DFT results

| formula | symmetry | case | theory | remark | result | experiment |
|---|---|---|---|---|---|---|
| monoclinic Nb-V-Cr compound Nb5VCr2 | No. 5 | - | PET-OMat-S (machine-learned potential) | - | transverse speed of sound in a polycrystal 1.731 km/s; elastic Debye temperature 232.2 K | - |
| rhombohedral InSbO3 | No. 160 | (11-20) surface, 11.9-Å-thick slab | r²SCAN | doubtful: the cells may differ in a second way, such as a distortion that only some of them made, so their differences needn't come from the stated change | electron affinity 3.72 eV | - |
| orthorhombic CaScCuSe3 (calcium scandium copper selenide) | No. 63 | Pb-on-Cu substitution, 1/6 substitution | OFR2 | doubtful: it includes the strain energy of another functional's geometry | substitution energy 3.23 eV | - |
| Cd5SSe3Te | Cm | - | HSE06 | - | lattice constant a 7.560 Å; lattice constant b 4.365 Å; lattice constant c 18.03 Å | - |
| tetragonal Mg-Au-Ga compound Mg4Au3Ga | No. 123 | neutral Mg vacancy defect (8-fold site), 32-atom simulation cell, with respect to the elemental phases | rMS-RPBEl | doubtful: it includes the strain energy of another functional's geometry | formation energy 1.76 eV | - |
| TiTaC | R3m | neutral Ti-on-Ta antisite (site 1 of 2), 24-atom cell | PBEsol | - | density of states within about 0.4 eV of the Fermi level 0.650 states/eV per atom | - |
| cubic Ba2TiFeO6 (barium titanium iron oxide) | No. 225 | - | HSE06 | - | density of states within about 0.4 eV of the Fermi level 0.136 states/eV per atom; spin polarisation near the Fermi level 92.46 %; largest spin moment on one atom 3.805 μB | - |
| orthorhombic Hf-Sc-Au compound Hf5ScAu8 | No. 38 | - | HSE06 | - | volume 19.0 Å³/atom | - |
| Sc4GeO8 | C2/m | (100) surface, 15.1 Å film | r²SCAN | - | ionization energy 8.18 eV | - |
| monoclinic HgSb2Se2Cl2 | No. 12 | - | DD-r²SCANH | - | theoretical band gap 1.15 eV | - |
| tetragonal LaY2AlC (lanthanum yttrium aluminum carbide) | No. 123 | neutral Al on the La site, 40-atom simulation cell, with respect to the elemental phases | HSE06 | doubtful: it includes the strain energy of another functional's geometry | formation energy 1.34 eV | - |
| TiTe4 | P4/mcc | (110) surface, 18.2 Å film | r²SCAN | - | surface energy 0.13 J/m2 | - |
| triclinic Fe-Pd-Ni compound Fe4PdNi7 | No. 2 | - | PBEsol | - | density of states within about 0.4 eV of the Fermi level 1.014 states/eV per atom; spin polarisation near the Fermi level -53.99 %; shear modulus (Hill average) 89.62 GPa; Young's modulus (Hill average) 235.7 GPa; largest spin moment on one atom 2.696 μB; Poisson's ratio (Hill average) 0.315 | - |
| α-PbO2 | No. 60 | Se-on-Pb substitution, 1/8 substitution | optB86b-vdW | - | theoretical widest gap near the Fermi level 0.718 eV; theoretical gap between filled and empty levels 0.718 eV | undoped PbO2 (β, P42/mnm): optical gap = 1.7 eV |
| monoclinic In2AlGaSSe3 | No. 6 | - | PET-MAD-S 1.6+D3(BJ) (machine-learned potential) | - | shear modulus (Hill average) 16.64 GPa; Young's modulus (Hill average) 41.98 GPa; highest zone-centre vibration of the computed cell 379.5 cm⁻¹; energy of mixing from In2Ga2SSe3 and In2Al2SSe3 in the Pm structure -7.207 meV/atom; Poisson's ratio (Hill average) 0.261 | - |
| trigonal Zr6RuTe2 (zirconium ruthenium telluride) | No. 157 | Br-on-Te substitution, 1/6 substitution | MS-PBEl | - | density of states within about 0.4 eV of the Fermi level 0.783 states/eV per atom | - |